r2SCAN+rVV10//rev-vdW-DF2 run on the reaction MoCp(CO)2(NO)(g) + 7/2 O3(g) → Mo(s) + 4 CO2(g) + 3 CO(g) + 1/2 N2(g) + 5/2 H2O(g) (remark: this method missed its lab check, putting depositions too far uphill) finished: ΔE_rxn (electronic) = -26.33 eV, reaction Gibbs energy at 200 °C with all gaseous species at partial pressures of 1 bar = -30.10 eV, reaction Gibbs energy at 300 °C with all gaseous species at partial pressures of 1 bar = -30.88 eV, reaction Gibbs energy at 400 °C with all gaseous species at partial pressures of 1 bar = -31.65 eV